1. Ti₃O(101̄0) [P3̄1c]/GdGaO₃(110) [Pnma] interface: r²SCAN+rVV10 with HSE06 band edges (remark: this method failed a lab check: a barrier's change between two metals on one substrate; 4f levels left out) ΦBn 1.69 eV, ΦBp 4.13 eV
2. Hf₂Si/Si(111) interface, with interfacial Sr: r²SCAN with HSE06 band edges (remark: this method failed its lab check) ΦBn 0.49 eV, ΦBp 0.62 eV
3. Fm-3m Ag(100) on Ia-3 Dy2O3(110): r²SCAN+rVV10 with HSE06 band edges (remark: this method failed a lab check: a barrier's change between two metals on one substrate; 4f levels left out) ΦBn 2.32 eV, ΦBp 3.17 eV
4. Nb₀.₆Ga₀.₄O₂.₁/GaN interface: r²SCAN with hybrid band edges (remark: a learned potential made the glass; this method failed a lab check: barrier for electrons) CBO (barrier for electrons) 0.848 eV
5. GdSi on Ge(110): r²SCAN with HSE06 band edges (remark: 4f levels left out) ΦBn 0.50 eV, ΦBp 0.15 eV
6. Zr in place of Ti at the interface of C54-TiSi2(311) on Si(111), 1.3×10¹⁴ per cm²: HSE06 (remark: an idealized interface; the same calculation in r2SCAN failed its lab check) n-type Schottky barrier height 0.42 eV, hole barrier height 0.73 eV
7. monolayer TiS3 on Sn(100): r²SCAN+rVV10 with HSE06 band edges (remark: this method failed a lab check: a barrier's change between two contacts, against spectra) ΦBn 0.232 eV, ΦBp 0.883 eV
8. IrO2 on c-BN(001): r²SCAN with HSE06 band edges (remark: this method failed its lab check) ΦBn 3.09 eV, ΦBp 2.69 eV
9. P63/mmc Ti2AlN(0001) on P-3m1 BaMg2As2(0001): r²SCAN+rVV10 with HSE06 band edges (remark: this method failed a lab check: a barrier's change between two metals on one substrate) ΦBn 0.06 eV, ΦBp 1.51 eV
10. Sc₃Si₅/AlN(0001) interface: r²SCAN with HSE06 band edges (remark: this method failed its lab check) ΦBn 2.62 eV, ΦBp 2.98 eV
11. IrGe(001) [Pnma]/BAs(110) [F4̄3m] interface: r²SCAN+rVV10 with HSE06 band edges (remark: this method failed a lab check: a barrier's change between two metals on one substrate) ΦBn 1.52 eV, ΦBp 0.23 eV
12. WC/Si(001) interface: r²SCAN with HSE06 band edges (remark: this method failed its lab check) ΦBn 0.47 eV, ΦBp 0.65 eV
13. PtSi on Si(110), with segregated Se: r²SCAN with HSE06 band edges (remark: this method failed its lab check) ΦBn 0.21 eV, ΦBp 0.91 eV
14. YIr₂/AlGaN₂(0001̄) interface: r²SCAN with HSE06 band edges (remark: this method failed its lab check) ΦBn 0.82 eV, ΦBp 3.36 eV
15. PtSi(101) [Pnma]/CaAgP(101̄0) [P6̄2m] interface: r²SCAN+rVV10 with HSE06 band edges (remark: this method failed a lab check: a barrier's change between two metals on one substrate) ΦBn 0.14 eV, ΦBp 0.00 eV
16. Au(001) on a Nb₂O₅(111) (B-type pentoxide type) substrate: r²SCAN+rVV10 with HSE06 band edges ΦBn 0.81 eV
17. TiSi on 3C-SiC(001): r²SCAN with HSE06 band edges (remark: this method failed its lab check) ΦBn 0.36 eV, ΦBp 1.86 eV
18. LiZn(110) [Fd3̄m]/Y₃GaO₆(110) [Cmc2₁] interface: r²SCAN+rVV10 with HSE06 band edges (remark: this method failed a lab check: a barrier's change between two metals on one substrate) ΦBn 1.11 eV, ΦBp 4.32 eV
19. V₆C₅(0001) [P3₁12]/ZrO₂(001) [P4₂/nmc] interface: r²SCAN+rVV10 with HSE06 band edges (remark: this method failed a lab check: a barrier's change between two metals on one substrate) ΦBn 1.04 eV, ΦBp 4.65 eV
20. ScRe₂/GaSb(110) interface: r²SCAN with HSE06 band edges (remark: this method failed its lab check) ΦBn 0.12 eV, ΦBp 0.42 eV
21. LaPt₂/4H-SiC(0001) interface: r²SCAN with HSE06 band edges (remark: this method failed its lab check) ΦBn 1.84 eV, ΦBp 1.30 eV
22. S in place of Si at the interface of C54-TiSi2(010) on Si(001), 1.35×10¹⁴ per cm²: r²SCAN (remark: an idealized interface; this method failed its lab check) n-type Schottky barrier height 0.21 eV, hole barrier height 0.57 eV
23. MoP(101̄1) [P6̄m2]/BN(110) [F4̄3m] interface: r²SCAN+rVV10 with HSE06 band edges (remark: this method failed a lab check: a barrier's change between two metals on one substrate) ΦBn 3.31 eV, ΦBp 2.48 eV
24. Co₂Si(101) [Pnma]/SnO₂(110) [P4₂/mnm] interface: r²SCAN+rVV10 with HSE06 band edges (remark: this method failed a lab check: a barrier's change between two metals on one substrate) ΦBn -0.13 eV, ΦBp 2.98 eV
25. Lu(0001) [P6₃/mmc]/SrY₂O₄(100) [Pnma] interface: r²SCAN+rVV10 with HSE06 band edges (remark: this method failed a lab check: a barrier's change between two metals on one substrate) ΦBn 1.05 eV, ΦBp 4.25 eV
26. Pt3Sn(111) on MgF2(110) (rutile structure): r²SCAN+rVV10 with HSE06 band edges ΦBn 3.32 eV
27. P63/mmc V2AlC(0001) on Fm-3m Rb2PtCl6(111): r²SCAN+rVV10 with HSE06 band edges (remark: this method failed a lab check: a barrier's change between two metals on one substrate) ΦBn 0.99 eV, ΦBp 2.02 eV
28. Rh on AlSb(110): r²SCAN with HSE06 band edges (remark: this method failed a lab check: a barrier's change between two contacts on one III–V crystal; this method failed a lab check: a barrier's change between two nitrides or other such compounds on Si or Ge) ΦBn 1.06 eV, ΦBp 0.52 eV
29. PtIn₂(110) [Fm3̄m]/LaAlO₃(101̄4) [R3̄c] interface: r²SCAN+rVV10 with HSE06 band edges (remark: this method failed a lab check: a barrier's change between two metals on one substrate) ΦBn 1.42 eV, ΦBp 3.82 eV
30. Ni/α-Ga₂O₃(0001) interface: r²SCAN with HSE06 band edges (remark: this method failed its lab check) ΦBn 1.41 eV, ΦBp 3.21 eV [observed: Ni on Ga2O3 (β): Schottky barrier for electrons 1.07 eV (film, 298 K, Ni/Au contact on Si-doped epitaxial layer)]
31. TiGa3 on Cd2SeTe(110): r²SCAN with HSE06 band edges (remark: this method failed its lab check) ΦBn -0.19 eV, ΦBp 1.29 eV
32. La₀.₉Be₀.₁O₁.₄₅/4H-SiC interface: r²SCAN with hybrid band edges (remark: a learned potential made the glass; this method failed a lab check: barrier for electrons) CBO (barrier for electrons) 0.24 eV